First-principles data

Task: estimate the DFT (r2SCAN) result for the (11-20) surface of LiTaO2 (P63/mmc) (4.3 Å film).
Answer: avg. NN distance rNN 1.926 Å, film thickness (nucleus to nucleus) 2.917 Å and closest atom–atom distance 1.900 Å